Q: What does r2SCAN give for GaNi3Sc2Si4 (space group Ibam)?
A: The cell volume per atom is 14.1 Å³/atom.